Simulation summary

Crystal & Space group & Case & Theory & Remark & Result \\
\hline
TiZrNTe2 & R3m & sheet, 1 layer & PBE+D3(BJ) & - & density of states within about 0.2 eV of the Fermi level 0.401 states/eV per atom \\
WC-type NbN & - & (11-20) slab, 4.4 Å film & LDA & - & density of states within about 0.2 eV of the Fermi level 0.867 states/eV per atom \\
Si5C & - & (11-20)-oriented film, about 7 Å thick ({110} on the underlying cubic axes), with Sn for the outermost Si & revPBE & - & density of states within about 0.2 eV of the Fermi level 0.217 states/eV per atom \\
NiTeSe & P3m1, #156 & (11-20) slab, 5.6 Å film & PBE & - & density of states within about 0.2 eV of the Fermi level 0.733 states/eV per atom \\
Ni2GeSi & Pmm2, #25 & - & PW91 & - & density of states within about 0.2 eV of the Fermi level 0.310 states/eV per atom; mean Fermi velocity 5.878 10⁵ m/s \\
hcp Fe & - & (0001) slab, 9.6 Å film & PBE & doubtful & density of states within about 0.2 eV of the Fermi level 1.774 states/eV per atom \\
Ru & - & (111)-oriented film, about 11 Å thick, with Ir for the outermost Ru & PBE & - & density of states within about 0.2 eV of the Fermi level 1.147 states/eV per atom \\
Ti2Te2P & R-3m & sheet, 1 layer & LDA & - & density of states within about 0.2 eV of the Fermi level 0.529 states/eV per atom \\
VTaC2 & P4/mmm, #123 & (110) slab, 4.3 Å film & PBE & - & density of states within about 0.2 eV of the Fermi level 0.501 states/eV per atom \\
HfSeTe & P3m1, #156 & - & PBE+D3(BJ) & - & density of states within about 0.2 eV of the Fermi level 0.225 states/eV per atom; mean Fermi velocity 4.120 10⁵ m/s \\
Ti2CN & P4/mmm, #123 & (110) slab, 8.6 Å film & optB88-vdW & - & density of states within about 0.2 eV of the Fermi level 0.274 states/eV per atom \\
ScRu & - & (110) film, about 9 Å thick, with Hf for the outermost Sc & PBE+SOC & doubtful: the average over energy may be far from the value at the Fermi level itself, and can even change the other way & density of states within about 0.2 eV of the Fermi level 0.938 states/eV per atom \\